DFT results

According to r2SCAN+rVV10, Co(CO)3(NO) adsorbed on α-cristobalite SiO2(101) with 4.9 single silanols per nm² (coverage 0.61 per nm², intact) (remark: this method missed its lab check) has an adsorption energy (negative if bound) of -0.53 eV.